MS1 predicts that 2H-NbS2 (applied [1-100]–[0001] shear of +6.75%) has an electronic DOS in a window of about ±0.2 eV centered on the Fermi energy of 0.888 states/eV per atom. rev-vdW-DF2 gives rhombohedral CuAlTe2 (R3m, #160) ([1-100] axis strained uniaxially by +1.5%) an electronic DOS in a window of about ±0.2 eV centered on the Fermi energy of 0.101 states/eV per atom. LAK predicts that rhombohedral ScVN2 (R-3m, #166) (at the lattice parameters of ScTiN2) has an electronic DOS in a window of about ±0.2 eV centered on the Fermi energy of 0.494 states/eV per atom and an average Fermi velocity of 3.251 10⁵ m/s. HSE06 gives TaCo2Sb2 (P-3m1) an electronic DOS in a window of about ±0.2 eV centered on the Fermi energy of 0.473 states/eV per atom, a stiffness matrix element C11 of 207.3 GPa, a stiffness matrix element C12 of 57.36 GPa, a stiffness matrix element C13 of 5.53 GPa, a stiffness matrix element C33 of 23.48 GPa and a stiffness matrix element C44 of -6.81 GPa. r2SCAN predicts that tetragonal AgHgSbO4 (I-4, #82) has an electronic DOS in a window of about ±0.2 eV centered on the Fermi energy of 0.105 states/eV per atom. r2SCAN+SOC gives Ag2B (P-3m1) an electronic DOS in a window of about ±0.2 eV centered on the Fermi energy of 0.247 states/eV per atom. OFR2 gives cubic ZrWV4 (F-43m, #216) an electronic DOS in a window of about ±0.2 eV centered on the Fermi energy of 1.496 states/eV per atom. r2SCAN predicts that Rh2CuAl (Fm-3m) has an electronic DOS in a window of about ±0.2 eV centered on the Fermi energy of 0.894 states/eV per atom and an average Fermi velocity of 3.859 10⁵ m/s. AM05 gives trigonal Sc2MnRu2Sn (P-3m1, #164) an electronic DOS in a window of about ±0.2 eV centered on the Fermi energy of 0.544 states/eV per atom, a spin polarization near EF of -52.32 % and a highest spin moment of any atom of 3.080 μ_B. r2SCAN+SOC predicts that MAX-phase V2GaC ([11-20] axis strained by +3.6%, remaining dimensions unchanged) has an electronic DOS in a window of about ±0.2 eV centered on the Fermi energy of 0.585 states/eV per atom, an E_strain of 15.51 meV atom⁻¹ and a tension-positive uniaxial stress of 11.33 GPa. PBEsol predicts that tetragonal Zr2AgAl (P4/mmm, #123) ([110] axis strained uniaxially by +1%) (remark: doubtful: the average over energy may be far from the value at the Fermi level itself, and can even change the other way) has an electronic DOS in a window of about ±0.2 eV centered on the Fermi energy of 0.790 states/eV per atom. LDA predicts that hexagonal Ta3Mo3Ge2Si (P-62m, #189) has an electronic DOS in a window of about ±0.2 eV centered on the Fermi energy of 0.352 states/eV per atom.